formula, system, theory, shortest bond from adsorbate W to surface Pd [angstrom], shortest bond from adsorbate Cl to surface Pd [angstrom], "largest W-Cl bond length change, adsorbed minus free molecule [angstrom]"
WCl5 on the bare palladium (111) surface, "adsorbed as the whole molecule, 0.95 per square nanometre", r2SCAN+rVV10, 2.63, 2.40, 0.206